First-principles data

compound, system, functional, remark, mean ICOHP for S-Nb pairs where the added S binds to 4 Nb [eV], ICOBI_avg (S–Nb) for added S with 4 S–Nb bonds
Nb(110) + 1.1 S/nm² (adsorbed on the bare surface), 0.92 nm² supercell, r²SCAN+rVV10, from a provisional projection, -2.72, 0.47